First-principles data

When O at the Σ75 (3 -4 0)/(2 -11 10) 52.2° asymmetric GB in CsCl-type NiAl (energetically lowest configuration sampled, 3.25 solute atoms per square nanometre) is calculated with r2SCAN meta-GGA (remark: not checked against measurements; counted from an added atom in the bulk, though it's lower there on a host's site; a lower structure may exist; may depend on the cell's size), the segregation energy from an interstitial site in bulk NiAl (negative if bound) (mean per solute atom) is -2.75 eV.